crystal; symmetry; theory; remark; result
ScZrI4; Cm; r2SCAN+rVV10; -; "maximum local magnetic moment 0.89 μ_B; saturation magnetization 0.00 T; energy advantage of parallel spin alignment over the best alternative arrangement -144 meV per magnetic atom"
UIrGa5; P4/mmm; PBEsol; -; "maximum local magnetic moment 1.63 μ_B; saturation magnetization 0.00 T; absolute value of the spin polarization at EF 0.0 %; energy advantage of parallel spin alignment over the best alternative arrangement -75 meV per magnetic atom"
MnRuP; P-62m; r2SCAN; -; "maximum local magnetic moment 3.75 μ_B; absolute value of the spin polarization at EF 62 %"
Ni4FeO5; I4/m; r2SCAN+U; -; "maximum local magnetic moment 3.41 μ_B; saturation magnetization 0.00 T; energy advantage of parallel spin alignment over the best alternative arrangement -103 meV per magnetic atom"
TiTa2; P-3m1; r2SCAN; -; "maximum local magnetic moment 0.43 μ_B; saturation magnetization 0.00 T; absolute value of the spin polarization at EF 0.0 %; energy advantage of parallel spin alignment over the best alternative arrangement -8.8 meV per magnetic atom"
YbNiN; P42/mmc; r2SCAN; the magnetic order is undecided; "maximum local magnetic moment 0.13 μ_B; saturation magnetization 0.00 T; absolute value of the spin polarization at EF 29 %; energy advantage of parallel spin alignment over the best alternative arrangement -0.1 meV per magnetic atom"
Sc3Ti2Si3; P63/mcm; r2SCAN; the magnetic order is undecided; "maximum local magnetic moment 0.66 μ_B; saturation magnetization 0.17 T; absolute value of the spin polarization at EF 14 %; energy advantage of parallel spin alignment over the best alternative arrangement 0.4 meV per magnetic atom"
NbTe; Pmmn; r2SCAN+rVV10; -; "maximum local magnetic moment 1.60 μ_B; saturation magnetization 0.00 T; absolute value of the spin polarization at EF 0.0 %; energy advantage of parallel spin alignment over the best alternative arrangement -558 meV per magnetic atom"
Li6Ba2Au; Cmcm; r2SCAN+rVV10; the magnetic order is undecided; "maximum local magnetic moment 0.15 μ_B; saturation magnetization 0.01 T; absolute value of the spin polarization at EF 10 %; energy advantage of parallel spin alignment over the best alternative arrangement 39 meV per magnetic atom"
Ni5Be2H2; P4/mmm; r2SCAN; the magnetic order is undecided; "maximum local magnetic moment 0.49 μ_B; saturation magnetization 0.04 T; absolute value of the spin polarization at EF 20 %; energy advantage of parallel spin alignment over the best alternative arrangement 1 meV per magnetic atom"
PaTe; Pm-3m; r2SCAN+rVV10; the magnetic order is undecided; "maximum local magnetic moment 1.26 μ_B; saturation magnetization 0.34 T; absolute value of the spin polarization at EF 8 %; energy advantage of parallel spin alignment over the best alternative arrangement 2 meV per magnetic atom"
Na3CoF6; P21/c; r2SCAN+U; the magnetic order is undecided; "maximum local magnetic moment 3.16 μ_B; saturation magnetization 0.00 T; energy advantage of parallel spin alignment over the best alternative arrangement 0.0 meV per magnetic atom"
Mo3Mn; Pm-3n; r2SCAN; -; "maximum local magnetic moment 3.13 μ_B; saturation magnetization 0.00 T; absolute value of the spin polarization at EF 0.0 %; energy advantage of parallel spin alignment over the best alternative arrangement -133 meV per magnetic atom"
CaCuSi; P63/mmc; r2SCAN; -; "maximum local magnetic moment 0.04 μ_B; saturation magnetization 0.04 T; absolute value of the spin polarization at EF 46 %; energy advantage of parallel spin alignment over the best alternative arrangement 3 meV per magnetic atom"
Y2MnH6; Fm-3m; r2SCAN; -; "maximum local magnetic moment 0.38 μ_B; saturation magnetization 0.09 T; absolute value of the spin polarization at EF 54 %; energy advantage of parallel spin alignment over the best alternative arrangement 37.2 meV per magnetic atom"
La5LuGe2; Amm2; r2SCAN; -; "maximum local magnetic moment 0.31 μ_B; saturation magnetization 0.00 T; absolute value of the spin polarization at EF 0.0 %; energy advantage of parallel spin alignment over the best alternative arrangement -7 meV per magnetic atom"
SrCo2PtO6; Cmmm; r2SCAN; -; "maximum local magnetic moment 0.46 μ_B; saturation magnetization 0.18 T; absolute value of the spin polarization at EF 89 %; energy advantage of parallel spin alignment over the best alternative arrangement 24.2 meV per magnetic atom"
CrP2; C2/c; r2SCAN; -; "maximum local magnetic moment 2.08 μ_B; saturation magnetization 0.00 T; absolute value of the spin polarization at EF 0.0 %; energy advantage of parallel spin alignment over the best alternative arrangement -45 meV per magnetic atom"
LiMo2S4; I4122; r2SCAN; the magnetic order is undecided; "maximum local magnetic moment 1.45 μ_B; saturation magnetization 0.00 T; absolute value of the spin polarization at EF 0.0 %"
CaTaN2; P63/mmc; r2SCAN+rVV10; the magnetic order is undecided; "maximum local magnetic moment 0.21 μ_B; saturation magnetization 0.14 T; absolute value of the spin polarization at EF 32 %; energy advantage of parallel spin alignment over the best alternative arrangement 2 meV per magnetic atom"
NaLi2FeF6; R3; r2SCAN+U; the magnetic order is undecided; "maximum local magnetic moment 4.09 μ_B; saturation magnetization 0.54 T; energy advantage of parallel spin alignment over the best alternative arrangement 0.0 meV per magnetic atom"
OsSn2; I4/mcm; r2SCAN; -; "maximum local magnetic moment 0.62 μ_B; saturation magnetization 0.00 T; absolute value of the spin polarization at EF 0.0 %; energy advantage of parallel spin alignment over the best alternative arrangement -9.6 meV per magnetic atom"
Li2NiF4; I4/mmm; r2SCAN; -; "maximum local magnetic moment 1.68 μ_B; saturation magnetization 0.00 T; energy advantage of parallel spin alignment over the best alternative arrangement -83 meV per magnetic atom"
NbRuAs; P-62m; r2SCAN; -; "maximum local magnetic moment 0.23 μ_B; saturation magnetization 0.12 T; absolute value of the spin polarization at EF 57 %; energy advantage of parallel spin alignment over the best alternative arrangement 5.6 meV per magnetic atom"